We ran GW (G0W0@r2SCAN) on cubic CaSiO3 perovskite and found that its calculated width of the largest electronic gap close to E_F is 6.671 eV and its calculated E_LUMO − E_HOMO is 6.671 eV.
When Al5AgNi4 (space group No. 123) is calculated with BEEF-vdW, the DOS near E_F (about ±0.2 eV) is 0.367 states/eV per atom.
When the (110) surface of VCo3Ga2 (space group P4/mmm) (11.4 Å film) is calculated with r2SCAN, the mean nearest-neighbor separation is 2.421 Å, the separation of the film's two opposite outermost atomic planes is 10.03 Å and the shortest interatomic distance is 2.356 Å.
We ran r2SCAN on TiInAgCu2Se4 (space group No. 111) and found that its harmonic mean of the directional hole effective masses is 1.224 m_0.
When InHf3 (space group No. 194) is calculated with r2SCAN, the DOS near E_F (about ±0.4 eV) is 0.785 states/eV per atom, the G_H is 55.31 GPa, the Young's modulus E in the Hill approximation is 142.7 GPa, the elastic stiffness coefficient c11 is 178.8 GPa, the elastic stiffness coefficient c12 is 86.70 GPa and the elastic stiffness coefficient c13 is 66.96 GPa.
We ran HSE06 on Cd substituting for Pd in La2CoPdC (space group P4/mmm) (1 in 6) and found that its DOS near E_F (about ±0.4 eV) is 0.408 states/eV per atom.
When Pb substituting for B in h-BN (space group P63/mmc) (1 in 24) is calculated with r2SCAN+rVV10, the ΔE_sub is 8.09 eV.
When Cu5Ag4 (space group No. 12) is calculated with PBEsol, the heat of formation is 0.06 eV per atom.
When the (001) surface of RuSeTe (space group P21/c) (12.3 Å film) is calculated with MGGAC, the ionization energy is 5.15 eV.
We ran r2SCAN on neutral Ir_{Mg} in AlRhIrMg (space group No. 216) (32-atom cell) and found that its DOS near E_F (about ±0.4 eV) is 0.345 states/eV per atom.
We ran PBEsol on AgAuMg2 (space group No. 225) and found that its DOS near E_F (about ±0.2 eV) is 0.270 states/eV per atom and its average band velocity magnitude at E_F is 12.63 10⁵ m/s.
When P substituting for N (site 3 of 5) in InGa5N5Sb (space group P3m1) (1 in 15) is calculated with SOGGA, the DOS near E_F (about ±0.4 eV) is 0.129 states/eV per atom.